Within r2SCAN meta-GGA, Co4Ni5In (P4/mmm, tetragonal) is found to have a frequency of the lowest Γ-point optical mode (negative values denote imaginary frequencies) of 66.59 cm⁻¹.